Computed values

## HfNb2WN4 [#187], V_W×, 32-site supercell, all Δμ = 0 relative to the elemental phases
SOGGA11 results
formation energy: -0.67 eV